Computed values

At the RPBE//rev-vdW-DF2 level, the CCC(C)O adsorbate on Mo(321) (remark: the same calculation in rev-vdW-DF2 missed its lab check) shows a formation energy relative to CH4(g), H2O(g) and H2(g) of 5.34 eV.
At the DFT (r2SCAN) level, O-site N in amorphous In-Ga mixed oxide ([In]:[Ga] = 1:1) (in place of an O atom that was bonded to Ga at 1.88 and 1.90 Å and In at 2.18 Å, Fermi level at the bottom of the conduction band, with 1/2 N2 and 1/2 O2 as references) (remark: a learned potential made the glass; not checked against measurements, and a related check on crystals missed; one site in one model; may include the glass's own relaxation) shows an E_form, charge state +1 of 4.89 eV and an E_form, charge state -1 of 3.63 eV.
According to r2SCAN+rVV10//rev-vdW-DF2, the CH3C(O)NCH adsorbate on Ru(0001) (remark: the same calculation in rev-vdW-DF2 missed its lab check) has a formation energy with CH4(g), NH3(g), H2O(g) and H2(g) as reference species of 2.95 eV.
At the HISS level, V_O near the a-Al2O3/a-InGa3Zn2O8 interface (0.4 Å into the amorphous Al2O3 from interface 2, at a site bonded to 2 Al + 1 Ga + 1 In, Fermi level at the VBM of amorphous InGa3Zn2O8, against O2 molecules) (remark: one site in one model; a nearby site is lower; a lower state of another sort isn't counted; not checked against measurements) shows an E_form(q = 0) of 5.77 eV.
According to r2SCAN+rVV10//rev-vdW-DF2, adsorbed atomic H on Al/Ni-terminated, (110)-oriented NiAl predosed with I to a coverage of 3.2 × 10¹⁴ atoms/cm² (supercell area of 0.94 nm²) (remark: the same calculation in rev-vdW-DF2 missed its lab check on clean surfaces) has an E_form (ref. H2(g)) of -0.45 eV and an adsorption energy relative to that on the clean surface (positive = destabilized) of 0.00 eV.
At the rev-vdW-DF2 level, Hf(NH3)Cl2 adsorbed on the Hf/N termination of HfN(100) (remark: this method missed its lab check; the program warned about an electronic state) shows a ΔE_form (ref. Hf(s), HCl(g), NH3(g), H2(g)) of -5.30 eV.
At the r2SCAN+rVV10//rev-vdW-DF2 level, surface-bound CCC on PtSi (011) in the b < a < c axis setting, Si-terminated (remark: the same calculation in rev-vdW-DF2 missed its lab check; the surface itself rearranges) shows an energy of formation from CH4(g) and H2(g) of 7.09 eV.
At the r2SCAN+rVV10//rev-vdW-DF2 level, Cu(P(CH3)3) adsorbed on Al-terminated θ-CuAl2(001) precovered with 10.9 Al per nm² (supercell area of 1.46 nm²) (remark: the same calculation in rev-vdW-DF2 missed its lab check on clean surfaces) shows a ΔE_form (ref. Cu(s), CH4(g), PH3(g), H2(g)) of -0.41 eV and an adsorption energy relative to that on the clean surface (positive = destabilized) of -0.50 eV.
At the rev-vdW-DF2 level, the BBr adsorbate on W(110) (remark: this method missed its lab check) shows a formation energy relative to BH3(g), HBr(g) and H2(g) of -2.66 eV.
At the optB88-vdW//rev-vdW-DF2 level, AlH(CH2CHCH2) adsorbed on Al/Rh-terminated RhAl(110) (remark: the same calculation in rev-vdW-DF2 missed its lab check) shows an E_form (ref. Al(s), CH4(g), H2(g)) of 1.13 eV.
At the DD-PBE0 level, N_O in a-InGaZnO4 (Fermi level at Ec, reference states 1/2 N2 and 1/2 O2, first shell of the O site before defect formation: Zn 1.97 Å, Ga 2.01 Å, In 2.11 Å, In 2.54 Å) (remark: a learned potential made the glass; not checked against measurements, and a related check on crystals missed; one site in one model) shows an E_form, charge state +1 of 6.22 eV and an E_form, charge state -1 of 3.71 eV.
According to RPBE//rev-vdW-DF2, the CH3C(CH)(CH3)NH2 adsorbate on Ir(111) (remark: the same calculation in rev-vdW-DF2 missed its lab check) has a formation energy relative to CH4(g), NH3(g) and H2(g) of 3.55 eV.